First-principles data

With r²SCAN, we obtain for Si₄O₇ (C2/c) a ρ of 3.08 g/cm³, an energy above the convex hull of competing phases of 134 meV/atom and an atomization energy per atom of 6.25 eV atom⁻¹.

With r²SCAN+rVV10, we obtain for Cd3I5 (P-3m1) a ρ of 5.58 g/cm³, an energy above the convex hull of competing phases of 14 meV/atom and an atomization energy per atom of 2.06 eV atom⁻¹.

With r²SCAN+rVV10, we obtain for Rb₂Ga₂Se₃ (C2/m) a ρ of 4.41 g/cm³, an energy above the convex hull of competing phases of 11 meV/atom and an atomization energy per atom of 3.33 eV atom⁻¹.

With r²SCAN, we obtain for BiSc₂SbO₆ (R3) a ρ of 5.87 g/cm³, an energy above the convex hull of competing phases of 76 meV/atom and an atomization energy per atom of 5.53 eV atom⁻¹.